## H-covered Si(001)-2×1, strained by −3.0% in its plane, reaction Si3H8(g) + H* → SiH3* + Si2H6(g) (exchange with a surface group; the molecule's Si atom gives one of its own H atoms to the leaving group, and takes the surface's) at a surface Si atom, 2.22 nm² cell
r²SCAN+rVV10 results
new Si-Si bond length in the product: 2.33 Å
d_Si-H (new bond, final state): 1.49 Å

## clean Si(001)-2×1, with one Sn atom just under the site, reaction SiH2Cl2(g) → SiHCl2* + H* (dissociative adsorption) at the two atoms of one dimer (bare Si and bare Si), 2.36 nm² cell
r²SCAN+rVV10 results
new Si-Si bond length in the product: 2.34 Å
d_H-Si (new bond, final state): 1.49 Å

## clean Si$_{0.25}$Ge$_{0.75}$(001)-(2×1), coherently strained to the Si lattice constant (−3.0%), reaction SiH3CH3(g) → SiH2CH3* + H* (dissociative adsorption) at the two atoms of one dimer (bare Si and bare Si), 2.36 nm² supercell
r²SCAN+rVV10 results
remark: one random arrangement of the alloy
new Si-Si bond length in the product: 2.34 Å
d_H-Si (new bond, final state): 1.49 Å

## otherwise H-terminated Si(001)-(2×1) with rebonded SB steps, reaction Si2H6(g) → SiH3* + SiH3* (dissociative adsorption; SiH3 goes to the Si atom and SiH3 to the Ge atom) at two neighbouring rebonded atoms at a step's foot (bare Si and bare Ge), 4.73 nm² supercell
r²SCAN+rVV10 results
new Si-Si bond length in the product: 2.34 Å
d_Si-Ge (new bond, final state): 2.38 Å

## H-covered 4H-SiC(000-1) with bilayer steps, apart from the reacting sites, reaction SiH2(g) → SiH2* (addition to dangling bonds; the Si atom bridges the two sites) at an atom of a step's edge and the lower terrace's nearest (bare Si and bare C), 2.62 nm² supercell
r²SCAN+rVV10 results
new Si-Si bond length in the product: 2.48 Å
d_Si-C (new bond, final state): 1.93 Å

## unpassivated, adsorbate-free Si(001) surface, 2×1, reaction Si2H6(g) → Si2H5* + H* (dissociative adsorption; Si2H5 goes to the Si atom and H to the As atom) at the two atoms of one dimer (bare Si and bare As), 2.36 nm² supercell
r²SCAN+rVV10 results
remark: its electronic state is in doubt
new Si-Si bond length in the product: 2.35 Å
d_H-As (new bond, final state): 1.51 Å

## H-terminated Si(001)-(2×1) apart from the reaction site, with one subsurface P atom directly below the reaction site, reaction Si2H6(g) → SiH3* + SiH3* (dissociative adsorption) at the two atoms of one dimer (bare Si and bare Si), 2.36 nm² supercell
r²SCAN+rVV10 results
product Si-Si bond distance (shorter of the two bonds formed): 2.34 Å
product r(Si–Si), max of 2 new bonds: 2.34 Å

## clean Si$_{0.75}$Ge$_{0.25}$(001)-(2×1), coherently strained to the Si lattice constant (−1.0%), reaction SiH4(g) → SiH3* + H* (dissociative adsorption) at the two atoms of one dimer (bare Si and bare Si), 2.36 nm² supercell
r²SCAN+rVV10 results
remark: one random arrangement of the alloy
new Si-Si bond length in the product: 2.34 Å
d_H-Si (new bond, final state): 1.49 Å

## clean Si(001)-2×1 with a single Sb atom immediately beneath the site, reaction SiH4(g) → SiH3* + H* (dissociative adsorption) at the two atoms of one dimer (bare Si and bare Si), 2.36 nm² supercell
r²SCAN+rVV10 results
new Si-Si bond length in the product: 2.34 Å
d_H-Si (new bond, final state): 1.49 Å